[r2SCAN meta-GGA] Si, carbon–tin complex (C_Si–Sn_Si), charge 0, C3v symmetry, local vibrational mode: the highest of 2, 2-fold degenerate: Δω_harm (¹²C→¹³C at defect C) = -19.9 cm-1